trigonal CaPbTeO6 (P312) by r²SCAN => density 6.19 g/cm³, energy above competing phases 7 meV/atom, cohesive energy 4.32 eV/atom
monoclinic Li6TlPb3 (P21/m) by r²SCAN => density 6.93 g/cm³, energy above competing phases 14 meV/atom, cohesive energy 2.32 eV/atom, states at Fermi level 0.24 per eV per atom
rhombohedral Ti3Co4Ga (R-3m) by r²SCAN => density 7.29 g/cm³, energy above competing phases -4 meV/atom, cohesive energy 4.92 eV/atom, states at Fermi level 0.28 per eV per atom
monoclinic Cu(BF4)F (C2/c) by r²SCAN => density 3.29 g/cm³, energy above competing phases -34 meV/atom, cohesive energy 4.60 eV/atom
tetragonal CrTiTaO6 (P42nm) by r2SCAN+U => density 6.48 g/cm³, energy above competing phases -1 meV/atom
orthorhombic Cu2GeTe3 (Imm2) by r2SCAN+rVV10 => density 6.11 g/cm³, energy above competing phases 15 meV/atom, cohesive energy 3.40 eV/atom, states at Fermi level 0.15 per eV per atom; vs experiment: Cu2GeTe3 (cubic, F-43m): density = 6.11 g/cm³ (X-ray density from measured cell)
orthorhombic BaSrMgP2 (Cmc21) by r2SCAN+rVV10 => density 3.66 g/cm³, energy above competing phases -22 meV/atom, cohesive energy 3.86 eV/atom
hexagonal SrAl3 (P63/mmc) by r²SCAN => density 3.19 g/cm³, energy above competing phases 43 meV/atom, cohesive energy 3.37 eV/atom, states at Fermi level 0.42 per eV per atom